According to RPBE, HgMgZnSe3 [P1] has an alloy formation enthalpy from the Imm2 parent compounds HgZn2Se3 and HgMg2Se3 of 1.708 meV atom⁻¹.
According to RPBE, Hg2Mg3ZnSe6 [P1] has an alloy formation enthalpy from the Imm2 parent compounds HgZn2Se3 and HgMg2Se3 of 1.504 meV atom⁻¹.